When gamma-NaBH₄ is calculated with r2SCAN, the B_0 is 22 GPa. Measurements on NaBH4 (Fm-3m) find a bulk modulus of 15 GPa.
When hexagonal PdAlO₂ [P6₃/mmc] is calculated with r2SCAN, the B_0 is 207 GPa.
We ran r2SCAN on CuNi2Se4 [Cmmm] and found that its B_0 is 84 GPa.
We ran r²SCAN+rVV10 on monoclinic CsKSnSeS₂ [C2/m] and found that its B_0 is 17 GPa.
We ran r2SCAN on monoclinic CoGeS [P2₁] and found that its B_0 is 138 GPa.
When orthorhombic Hf₂Co₂Al [Immm] is calculated with r2SCAN, the B_0 is 158 GPa.
When monoclinic Sn₃WO₆ [C2/c] is calculated with r²SCAN+rVV10, the B_0 is 34 GPa.
We ran r2SCAN on tetragonal Sr₄Zr₃O₁₀ [I4/mmm] and found that its B_0 is 147 GPa.
We ran r2SCAN on Ti4VB6 [Cmmm] and found that its B_0 is 231 GPa.
When rhombohedral B₆Sb [R3̄m] is calculated with r2SCAN, the B_0 is 167 GPa.
We ran r2SCAN on monoclinic La₄PtS₇ [C2/m] and found that its B_0 is 67 GPa.
When rhombohedral Ta₂CSe₂ [R3̄m] is calculated with r²SCAN+rVV10, the B_0 is 69 GPa.
We ran r2SCAN on trigonal Y₃AgGa₂ [P3̄m1] and found that its B_0 is 72 GPa.
We ran r2SCAN on hexagonal CrMnIr₆ [P6̄m2] and found that its B_0 is 293 GPa.
When rhombohedral Zn₂Ni₃SbO₈ [R3̄m] is calculated with r²SCAN+U, the B_0 is 173 GPa.
We ran r²SCAN+rVV10 on Ag2InGaTe4 [I-4] and found that its B_0 is 47 GPa.
When RuIrO4 [Cmmm] is calculated with r2SCAN, the B_0 is 284 GPa.
When orthorhombic SrCu₃Zn [Imma] is calculated with r2SCAN, the B_0 is 65 GPa.
We ran r2SCAN on trigonal Mg₃Zn₈Sn [P3m1] and found that its B_0 is 72 GPa.
We ran r²SCAN+rVV10 on tetragonal Rb₃NiO₂ [P4₂/mnm] and found that its B_0 is 33 GPa.
When monoclinic HfZr₂S₆ [C2/m] is calculated with r²SCAN+rVV10, the B_0 is 38 GPa.
When monoclinic Tl₂AgVS₄ [C2/c] is calculated with r²SCAN+rVV10, the B_0 is 25 GPa.
When monoclinic Ba₃Mg₂P₄ [C2/m] is calculated with r²SCAN+rVV10, the B_0 is 49 GPa.
We ran r2SCAN on KTlO [C2/m] and found that its B_0 is 25 GPa.
When orthorhombic HfMnAl [Imma] is calculated with r2SCAN, the B_0 is 108 GPa.
We ran r²SCAN+U on monoclinic Sr₂HfVO₆ [C2/m] and found that its B_0 is 174 GPa.
When hexagonal Hf₃Cu₄Sn₂ [P6̄2m] is calculated with r2SCAN, the B_0 is 134 GPa.
When tetragonal Fe₂CoB₂ [P4/mbm] is calculated with r2SCAN, the B_0 is 243 GPa.
We ran r2SCAN on triclinic SrGa₂(P₂O₇)₂ [P1̄] and found that its B_0 is 88 GPa.
We ran r²SCAN+U on rhombohedral Ba₃FeRhO₆ [R3̄c] and found that its B_0 is 117 GPa.
We ran r2SCAN on tetragonal MgCoRh₂ [P4/mmm] and found that its B_0 is 159 GPa.
When Sr2NiSi2 [C2/m] is calculated with r2SCAN, the B_0 is 47 GPa.